Simulation summary

Calculations on rocksaline WMgN₂ with r²SCAN yield a magnetic moment of 0.00 Bohr magnetons per atom. Calculations on triclinic BeLi₂F₄ [P-1] with r²SCAN+rVV10 yield a magnetic moment of 0.00 Bohr magnetons per atom. With PBEsol, we obtain for Li4(BH4)Cl3 [P31c] a magnetic moment of 0.00 Bohr magnetons per atom. Calculations on trigonal Ca₂Tl₄O₃ [P-3m1] with r²SCAN yield a magnetic moment of 0.00 Bohr magnetons per atom. Calculations on monoclinic VScSr₂O₆ [C2/m] with PBEsol yield a magnetic moment of 0.00 Bohr magnetons per atom. Calculations on rhombohedral La₂Ge₂S [R-3m] with r²SCAN+rVV10 yield a magnetic moment of 0.00 Bohr magnetons per atom. Calculations on Sr2GeSe4 [Ama2] with r²SCAN yield a magnetic moment of 0.00 Bohr magnetons per atom. With r²SCAN, we obtain for cubic RhP₃ [Im-3] a magnetic moment of 0.00 Bohr magnetons per atom. With r²SCAN+rVV10, we obtain for rhombohedral Mg₂Li₄ON₂ [R3m] a magnetic moment of 0.00 Bohr magnetons per atom. Calculations on cubic BeRu [Pm-3m] with PBEsol yield a magnetic moment of 0.00 Bohr magnetons per atom. Calculations on cubic In₂Cu [Fm-3m] with r²SCAN yield a magnetic moment of 0.00 Bohr magnetons per atom. With r²SCAN, we obtain for orthorhombic LiKI₂ [Pna2₁] a magnetic moment of 0.00 Bohr magnetons per atom.